First-principles data

With r2SCAN+D3(BJ), we obtain for C4H6N4O3Se2 in P-1 a distance from oxygen to the furthest atom in its first coordination sphere of 1.614 angstrom. With r²SCAN, we obtain for tetragonal Sr2HfTiSe6 in P4mm a unit-cell edge length a of 5.108 angstrom, a length of lattice vector c of 10.32 angstrom, a density ρ of 5.399 g/cm^3, a mean nearest-neighbour distance of 2.667 angstrom, a smallest first-neighbour distance of hafnium of 2.498 angstrom and a distance from hafnium to the furthest atom in its first coordination sphere of 2.775 angstrom. With HSE, we obtain for hexagonal YF3 in P6_3/mmc a theoretical minimum direct band gap of 9.984 eV. Calculations on 1T-HfTe2 in P-3m1 with optB88-vdW (remark: without LO-TO splitting) yield a maximum zone-center phonon frequency (no LO-TO splitting) of 165 cm⁻¹. With HSE, we obtain for Mn6S4SeTe in Cm (+1% uniaxial strain along [001]) (remark: not the ground state) a theoretical Eg of 1.33 eV. With GGA-PBEsol, we obtain for cubic Fe4Co8In3Ga in Pm-3m a unit-cell edge length a of 5.816 angstrom, a density ρ of 9.359 g/cm^3 and a mean nearest-neighbour distance of 2.478 angstrom. Calculations on tetragonal TaNbN in P4/nmm with HSE12 yield a theoretical Eg of 0.00 eV. With LDA+SOC, we obtain for hexagonal Ti4PbSb in P-6m2 a theoretical Eg of 0.00 eV. Calculations on Hf5TaVC3 in P3m1 (at 3 GPa) with vdW-DF2 yield a volume of 16.5 A^3/atom. With r²SCAN, we obtain for cubic Mn23B6 in Fm-3m (at 1.5 GPa) (remark: doubtful) a net magnetic moment μ of 0.95 μB/atom. With GGA-PBEsol, we obtain for tetragonal BaCdBiBr in P4/nmm a K0 of 30 GPa. Calculations on rock-salt InP in Fm-3m with r²SCAN yield a unit-cell edge length a of 5.495 angstrom, a density ρ of 5.837 g/cm^3, a mean nearest-neighbour distance of 2.747 angstrom, a smallest first-neighbour distance of indium of 2.747 angstrom and a distance from indium to the furthest atom in its first coordination sphere of 2.747 angstrom. In experiments on InP (zincblende, F-43m), the density is 4.8 g/cm³. With DFT-LDA, we obtain for tetragonal ordered Hf0.75Zr0.25O2 in I-42m (+2% biaxial strain in the (001) plane) (remark: doubtful) a direction-averaged hole mass mh (harmonic mean) of 1.386 mₑ. With r²SCAN, we obtain for tetragonal Hg2Cd2S3Te in P4mm a volume of 24.1 A^3/atom. Calculations on tetragonal Ti4RuFe3 in I4/mmm (at 2 GPa) with v2-sregTM (remark: doubtful: the average over energy may be far from the value at the Fermi level itself, and can even change the other way) yield a DOS within ~0.4 eV of EF of 0.345 states/eV per atom. With DFT-LDA, we obtain for tetragonal Nb2W3TiC6 in P4mm a DOS within ~0.4 eV of EF of 0.421 states/eV per atom. Calculations on orthorhombic Ba2HfZrF12 in C222 (+1.5% biaxial strain in the (100) plane) with HSE06+BSE yield a binding energy of the lowest Q = 0 exciton of 2.466 eV, a lowest bright exciton energy of 7.259 eV and a RI at 589 nm (incl. excitons) of 1.617. With PET-OMat-S (machine-learned potential), we obtain for Hf2PtNiSi4 in Pm (+0.75% biaxial strain in the (001) plane) a volume of 15.1 A^3/atom. With WC, we obtain for rhombohedral Cd2BiSbO6 in R-3 a direction-averaged hole mass mh (harmonic mean) of 1.335 mₑ. With GGA-PBEsol, we obtain for orthorhombic Hf3WCo2Ge3 in Amm2 (on the lattice of Ti3WCo2Ge3) a mean nearest-neighbour distance of 2.438 angstrom and a mean Hf-site bond distance (CN = 11) of 2.762 angstrom. Calculations on tetragonal YBiO4 in I4_1/amd (-2.4% biaxial strain in the (001) plane) with HSE yield a theoretical minimum direct band gap of 2.432 eV. Calculations on hexagonal Ti4AlGeC2 in P-6m2 with rVV10 yield a DOS within ~0.2 eV of EF of 0.402 states/eV per atom. With r2SCAN+rVV10, we obtain for Au3Ag4Zn2In3 in P3m1 a DOS within ~0.4 eV of EF of 0.263 states/eV per atom. Calculations on Ti2VS2Se4 in P3m1 with HSE06+D3(BJ) (remark: doubtful: it includes the strain energy of another functional's geometry) yield an E_f of -1.07 eV/atom.